Simulation summary

Q: What does LDA give for substitutional Co on the vanadium site in Nb4VC2N3 in P3m1, No. 156 (1 in 4) (remark: doubtful: it includes the strain energy of another functional's geometry)?
A: The substitution energy is 2.37 eV.

Q: What does HSE06 give for substitutional Ag on the Au site in V5Au in Cmmm, No. 65 (1 in 4)?
A: The substitution energy is 1.25 eV.